Q: What does GW (G₀W₀@HSE06) give for Mg4SSe2Te [C2]?
A: The median energy of optical transitions is 7.615 eV.

Q: What does DFT (PBEsol) give for Ba3Nb2O9Sr [P-3m1] (+2.4% uniaxial strain along [11-20], other dimensions held) (remark: doubtful)?
A: The harmonic mean of the directional hole effective masses is 1.833 mₑ.

Q: What does MACE-MPA-0 (machine-learned potential) give for CoGa3Ni12 [P4/mmm]?
A: The Voigt–Reuss–Hill shear modulus is 83.40 GPa, the Young's modulus E in the Hill approximation is 217.2 GPa, the second-order elastic constant C11 is 247.9 GPa, the second-order elastic constant C12 is 149.5 GPa, the second-order elastic constant C13 is 149.5 GPa and the second-order elastic constant C33 is 250.9 GPa.

Q: What does r2SCAN meta-GGA give for Hg4Zn4SeSTe6 [P1]?
A: The longest Se bond length in the first coordination shell is 2.716 Å.

Task: estimate the HSE06+D3(BJ) result for C4H10F4GeS2 [P21/c] (at 6 GPa).
Answer: lowest zone-centre optic mode frequency (negative when imaginary) 13.62 1/cm

Q: What does DFT (PBEsol) give for Al2BaIn2SrTe8 [P422]?
A: The ΔHf is -0.78 eV/atom.

Q: What does HSE06 hybrid DFT give for Ga5AlB2N8 [P3m1] (at 3 GPa)?
A: The electron effective mass m* is 0.34 mₑ.

Q: What does DFT-LDA give for Pd6Si [P4/mmm]?
A: The V/N is 14.4 Å³/atom.